Compound; System; Theory; Optical absorption of the free-standing film at λ = 589 nm [%]; Optical absorption of the free-standing film at λ = 193 nm [%]
Mo₂S₂SeTe; two-dimensional (2D) nanosheet, +2.4% in-plane biaxial strain; HSE12s; 5.717; 12.94